Calculated properties

We ran r2SCAN with HSE06 band edges on the point defect V_Zn in AgZnPS4 (No. 33) (remark: further charges may be stable) and found that its ZPL of the conduction-band-to-defect transition (initial charge state -1) is 2.28 eV, its structural relaxation energy after a defect of charge -1 captures an electron is 0.66 eV, its avg. phonon energy (e⁻ capture at q = -1) is 42 meV, its S (Huang–Rhys, lower bound) for e⁻ capture at q = -1 is 15.6, its classical nonradiative multiphonon (NMP) barrier for electron capture in charge state -1 is 1.01 eV and its E_em (radiative e⁻ capture, initial charge -1) is 1.63 eV.
We ran r2SCAN with HSE06 band edges on Co on Cu's site in SrCu2GeSe4 (Ama2) (remark: further charges may be stable) and found that its emission FWHM at 300 K for electron capture in charge state +1 is 0.26 eV.